Computed values

formula	symmetry	theory	result
FeMg₂Sc₂	I4/mmm	r²SCAN	wavelength (dip in reflectance) 400 nm; reflectance (dip in reflectance) 52 %
La2ScAs2	P4/mbm	r²SCAN+rVV10	net moment 0.1 μB per atom
ScNpMoO6	P42nm	r²SCAN	nearest neighbours (Mo–O) 1.92 Å; nearest neighbours (Sc–O) 2.08 Å; nearest neighbours (Np–O) 2.18 Å
Fe₃NiSr₄O₁₂	Im3̄m	r²SCAN+U	states at the Fermi level 0.22 per eV per atom